{"compound": "non-crystalline In–Ga–Zn oxide with [In]:[Ga]:[Zn] = 2:2:1", "system": "O atom (bonded to 2 In, 1 Ga and 1 Zn; 3.48 Å from the defect) at interstitial H (charge -1; as H on metal; nearest metals Ga at 1.6 Å, In at 1.9 Å, Ga at 2.7 Å, Zn at 3.1 Å and Ga at 3.2 Å)", "method": "DFT-r2SCAN", "remark": "not checked against measurements; a learned potential made the glass; usually not the lowest form at this charge; without the cell's charged background, about 0.2 eV higher per unit of positive charge; with the core hole its sign may differ", "initial-state O 1s core-level binding energy shift relative to the O average in the defect-free film [eV]": 0.14, "O 1s binding energy shift without final-state effects, relative to the same atom in the absence of the defect [eV]": -0.07}